Crystal	Space group	Case	Theory	Remark	Result
Zr3MnIn6	Pm, monoclinic	-	hybrid DFT (HSE06)	-	net moment 0.39 μB per atom
ordered Al2Te1.5S1.5	Cm, monoclinic	-	DFT-PBEsol	doubtful	mean electron mass 0.43 electron masses
FeIrO4	I4_1md, tetragonal	-	r2SCAN+rVV10	-	density of states within about 0.4 eV of the Fermi level 0.410 states/eV per atom; spin polarisation near the Fermi level 27.45 %; largest spin moment on one atom 3.836 μB
Nb2RhCo	P4/mmm, tetragonal	neutral Nb-on-Co antisite defect, calculated in a cell of 32 atoms	DFT-PBEsol	-	density of states within about 0.4 eV of the Fermi level 0.944 states/eV per atom
YHf4Ru5(110) surface	P4/mmm, tetragonal	4.6 Å slab	DFT (LDA)	-	work function 3.97 eV
Li4CuBr5	R3m, rhombohedral	Cl-for-Br substitution (site 3 of 5), 1 in every 15 substituted	hybrid DFT (HSE06)	-	theoretical widest gap near the Fermi level 3.402 eV; theoretical gap between filled and empty levels 3.402 eV
CoCu6(0001) surface	R-3m, rhombohedral	14.4 Å slab	DFT (r2SCAN)	-	density of states within about 0.2 eV of the Fermi level 0.392 states/eV per atom; spin polarisation near the Fermi level -21.99 %; largest spin moment on one atom 1.924 μB
TaPt6Ga	P4/mmm, tetragonal	neutral Ta-on-Ga antisite defect, calculated in a cell of 32 atoms	hybrid DFT (HSE06)	-	density of states within about 0.4 eV of the Fermi level 0.346 states/eV per atom
ScTaCo2Bi2(010) surface	Pmn2_1, orthorhombic	8.6 Å slab	DFT (r2SCAN)	-	ionization potential 4.20 eV
Ti4TaRu3Al2	P4mm	(110) surface, 6.4 Å film	DFT (r2SCAN)	-	mean distance to the nearest neighbour 2.623 Å; distance between the film's outermost nuclei 4.552 Å; shortest distance between two atoms 2.516 Å
CaRuFeP2	I-4m2	Te substituting for P, 1 in 10	v2-sregTM	-	density of states within about 0.4 eV of the Fermi level 0.441 states/eV per atom
CuSiO3	Pmma, orthorhombic	Sc-for-Cu substitution, Sc doping level: 12.5%	HSE06+D3(BJ)	not the ground state	theoretical gap between filled and empty levels 0.000 eV; net spin moment of the cell 6 μB; largest spin moment on one atom 0.786 μB
RhPt2Zn3(101) surface	P4/mmm, tetragonal	11.4 Å slab	DFT (LDA)	doubtful: it includes the strain energy of another functional's geometry	surface energy 2.25 J/m²
SnGe5Se3Te3	Cm, monoclinic	neutral Se-on-Ge antisite defect (site 5 of 5), calculated in a cell of 36 atoms	DFT (r2SCAN)	-	mean outward shift of the defect site's first shell of neighbours 0.087 Å; largest shift of a host atom 0.350 Å
Ti3Zn2N	P4132	(001) surface, 8.4 Å film	DFT (r2SCAN)	-	surface energy 2.25 J/m²
ordered Cd0.6Zn0.4Se0.2Te0.4S0.4	Pm, monoclinic	-	hybrid DFT (HSE06)	-	theoretical band gap 1.45 eV
Ti2CoCu3Al2	Pm	-	PET-OMat-S (machine-learned potential)	-	energy of formation -0.20 eV per atom
Cu3BiSe4	Pmm2	-	DFT-PBEsol	-	volume 22.9 Å³ per atom
CaGaBSnO6	R3	-	DFT (r2SCAN)	-	highest zone-centre vibration of the computed cell 1123 cm⁻¹
Sr2Sn2Bi	Cmmm	(110) surface, 4.4 Å film	hybrid DFT (HSE06)	doubtful: it includes the strain energy of another functional's geometry	surface energy 0.61 J/m²
ZrOTe	P4/nmm, tetragonal	sheet, 1L	DFT-PBEsol	doubtful: it includes the strain energy of another functional's geometry	energy of formation -2.17 eV per atom
HfTaVSi6	P2, monoclinic	Nb-for-Ta substitution, 1 in every 4 substituted	r2SCAN+SOC	-	density of states within about 0.4 eV of the Fermi level 0.274 states/eV per atom
WO3	Pm-3m	Cu substituting for W, 6.25% Cu	DFT-PBEsol	doubtful	net spin moment of the cell 4.998 μB
Ca3Zn	Cmcm, orthorhombic	-	TM	-	density of states within about 0.4 eV of the Fermi level 1.058 states/eV per atom